Formula & Space group & System & Theory & Remark & Isotropic ¹¹B hyperfine coupling constant [MHz] & Axial part b of the boron-11 hyperfine tensor (where A∥ = a + 2b) [MHz] \\
\hline
BN & F-43m & C on B's site next to C on B's site, charge -1, spin 1/2, about C1 symmetry, nucleus: B with 4 N at 1.53 to 1.56 Å, 2.5 Å from the atom with the most spin & HSE06 & this charge is never the stable one; in a test radical the isotropic part was over 25% off the all-electron value & 16.5 & 1.73 \\